Calculated properties

RPBE on r2SCAN geometries run on TiSi₂ in Cmcm, point defect Pt(Si), most favorable crystallographically distinct site, rich conditions limited only by the pure elements or spontaneous vacancies, no other intermetallics or compounds included (remark: not checked against measurements) finished: Pt impurity formation energy in the Ti-rich limit, referenced to bulk Pt = -1.67 eV, Pt impurity formation energy in the Si-rich limit, referenced to bulk Pt = -0.98 eV
RPBE on rescaled r2SCAN geometries run on Ta in Im3̄m, P bound to a monovacancy, P adjacent to 14 Ta, relative to the vacancy-free host and P2 gas (remark: not checked against measurements) finished: heat of solution without zero-point correction = -1.00 eV, solution energy with zero-point vibrational energy (ZPVE) evaluated at the r2SCAN level = -1.00 eV
optB86b-vdW on r2SCAN geometries run on Ni₃Si in Pm3̄m, point defect Ru(Ni), chemical potentials bounded by the elemental phases or spontaneous vacancy formation, competing compounds not considered (remark: not checked against measurements) finished: Ru impurity formation energy in the Ni-rich limit, referenced to bulk Ru = 0.91 eV, Ru impurity formation energy in the Si-rich limit, referenced to bulk Ru = 0.31 eV
RPBE on r2SCAN geometries run on MoP in P6̄m2, point defect Fe(P) (remark: not checked against measurements) finished: defect formation energy of dissolved Fe, chemical potentials fixed by bulk Fe and bulk P = 2.92 eV
r2SCAN+rVV10 run on amorphous ZrSiO4, one H2 molecule, at one cell's lowest site, centred 2.33 Å from the nearest atom of the undisturbed glass, closest contact H to O 2.07 Å (remark: not checked against measurements; a learned potential made the glass) finished: ΔE_sol (free gas → dissolved state, negative if exothermic) = -0.06 eV, change in zero-point energy on dissolution = 0.12 eV
optB86b-vdW on r2SCAN geometries run on Ni₂Si in Pnma, point defect Sc(Si) (remark: not checked against measurements) finished: defect formation energy of dissolved Sc, chemical potentials fixed by bulk Sc and bulk Si = 0.44 eV
optB86b-vdW on r2SCAN geometries run on Ti3SiC2 in P63/mmc, interstitial Cr (remark: not checked against measurements) finished: solution energy of Cr relative to bulk Cr = 2.02 eV
rev-vdW-DF2 on r2SCAN+rVV10 geometries run on amorphous GeSe2, one H2O molecule, at one cell's lowest site, centred 2.76 Å from the nearest atom of the undisturbed glass, closest contact H to Se 2.35 Å (remark: not checked against measurements; a learned potential made the glass) finished: ΔE_sol (free gas → dissolved state, negative if exothermic) = -0.56 eV
r2SCAN meta-GGA run on Pd₂Si in P6̄2m, point defect Au(Pd), most favorable crystallographically distinct site, rich conditions limited only by the pure elements or spontaneous vacancies, no other intermetallics or compounds included (remark: not checked against measurements) finished: Au impurity formation energy in the Pd-rich limit, referenced to bulk Au = 0.96 eV, Au impurity formation energy in the Si-rich limit, referenced to bulk Au = -0.08 eV
r2SCAN+rVV10 on rescaled r2SCAN geometries run on VN in P-6m2, interstitial F, most stable site, F next to 3 V and 6 N, F taken from F2 gas (remark: not checked against measurements) finished: heat of solution without zero-point correction = 1.87 eV, solution energy with zero-point vibrational energy (ZPVE) evaluated at the r2SCAN level = 1.97 eV
RPBE on rescaled r2SCAN geometries run on RuO₂ in P4₂/mnm, boron trapped by the ruthenium vacancy, 3-fold O-coordinated B, relative to the defect-free host, chemical potentials of α-rhombohedral B and pure Ru (remark: not checked against measurements; run without spin, though r2SCAN would give the crystal moments) finished: heat of solution without zero-point correction = -1.59 eV
r2SCAN meta-GGA run on Mo₃Al in Pm3̄n, point defect Mn(Mo), chemical potentials bounded by the elemental phases or spontaneous vacancy formation, competing compounds not considered (remark: not checked against measurements) finished: Mn impurity formation energy in the Mo-rich limit, referenced to bulk Mn = 0.69 eV, Mn impurity formation energy in the Al-rich limit, referenced to bulk Mn = 0.35 eV